Simulation summary

According to r2SCAN meta-GGA, HfFe2Pd9 in P4/mmm (biaxially strained by +2% in the (110) plane) has a computed band gap of 0.00 eV.